First-principles data

Compound; Space group; Theory; Result; experiment
orthorhombic Ni8Bi8SI2; No. 59; r²SCAN+rVV10; atomic volume 24 Å³/atom; -
rhombohedral Rb2Au3SiAs; No. 160; r²SCAN+rVV10; net magnetization 0.0 μB/atom; -
RbNbO3; P-1; HSE06; calculated smallest direct gap 5.07 eV; -
ZrNbB4; P6/mmm; GGA-PBEsol; bulk resistivity at room temperature 6 uOhm cm; -
jeppeite (potassium hexatitanate); -; r²SCAN+rVV10; "shear modulus G 61 GPa; E 158 GPa"; Young's modulus = 280 GPa (single crystal, whiskers, tensile modulus along whisker axis)
SrCaZnO3; Cmcm; r²SCAN; "calculated density 4.36 g/cm³; cohesive energy (E_coh) 4.81 eV atom⁻¹"; -
cubic Ca3AsCl3; No. 221; r²SCAN; net magnetization 0.0 μB/atom; -
monoclinic Rb2KGe3Cl9; No. 11; r²SCAN+rVV10; atomic volume 29 Å³/atom; -
Li3TlF6; R3; r²SCAN; atomic volume 11 Å³/atom; -
NaMgF3; Pnma; r²SCAN; net magnetization 0.0 μB/atom; -
cubic Ru3AlC; No. 221; r²SCAN; net magnetization 0.0 μB/atom; -
tetragonal MgRh4Ir4; No. 139; GGA-PBEsol; "calculated density 15.93 g/cm³; density of states at the Fermi energy 1.12 per eV per atom"; -